[DFT (PBEsol)] ordered In0.6Al0.4As (Cm, no. 8), +0.75% equibiaxial strain in (001): calculated minimum direct energy gap = 0.381 eV
[DFT (PBE)] ordered AlP0.75Sb0.25 (Cm, no. 8): atomic volume = 23.1 Å³/atom
[HSE06@PBE] SnZrPb2O6 (P4mm, no. 99): calculated bandgap energy = 3.50 eV
[Stillinger-Weber (force field)] ordered HgS0.5Te0.25Se0.25 (P-4m2, no. 115): atomic volume = 27.8 Å³/atom